Computed values

| Crystal | Space group | System | Functional | Calculated E$_{gap}$ [eV] | experiment |
|---|---|---|---|---|---|
| BaSrCdAs2 | Cmc21 | -1% biaxial strain in the (001) plane | mBJ | 1.35 | - |
| CoCu$_{2}$In | P4/mmm, no. 123 | keeping the PdCu$_{2}$In lattice | HSEsol | 0.00 | - |
| Mg$_{2}$Zn$_{2}$S$_{3}$Te | Amm2, no. 38 | - | HSE06 | 2.00 | - |
| CsLaSe$_{2}$ | P$\bar{3}$m1, no. 164 | - | RS-DDH | 3.40 | - |
| HfTiPd | P4/nmm | - | HISS+SOC | 0.00 | - |
| B-Ta$_{2}$O$_{5}$ | C2/c, no. 15 | - | HSE06 | 4.73 | Ta2O5 (phase not stated): band gap = 4.2 eV (300 K) |
| Ga$_{2}$GeTe | I$\bar{4}$2d, no. 122 | - | DD-r2SCANH | 1.00 | - |
| Na$_{4}$BaBi$_{2}$ | R$\bar{3}$m, no. 166 | - | B3PW91 | 0.90 | - |
| FrLiHgS$_{2}$ | I$\bar{4}$m2, no. 119 | - | HSE06 | 2.03 | - |
| CsMgAgO$_{2}$ | Cmme, no. 67 | - | HSE06 | 2.44 | - |
| Ag$_{5}$Sn | P$\bar{6}$2m, no. 189 | biaxially strained by +1% in the (0001) plane | r2SCAN+D3(BJ) | 0.00 | - |
| AuBiS$_{2}$ | R$\bar{3}$m, no. 166 | biaxially strained by +0.75% in the (0001) plane | DSH | 1.49 | - |
| ScGe2GaSeS4 | Cm | on the lattice of ScGe2SbSeS4 | M05 | 1.36 | - |
| Rh2PdAl | I4/mmm | on the lattice of Rh2PdSn | HSE06 | 0.00 | - |
| La2Zn2Al4SiGe | Amm2 | - | PBEsol | 0.00 | - |
| Zr$_{3}$S$_{2}$Se$_{4}$ | R3, no. 146 | -1% [0001] uniaxial strain | HSE06+D3 | 1.24 | - |